crystal	symmetry	theory	calculated smallest direct gap [eV]
hexagonal InTaC2	No. 186	hybrid DFT (HSE06)	2.495